First-principles data

FrCr3S5 (No. 12) by r2SCAN -> m_e* (17° from c*) 0.84 mₑ, m_e* along b 2.1 mₑ, effective mass of electrons at an angle of 17° to the crystallographic a axis 5.7 mₑ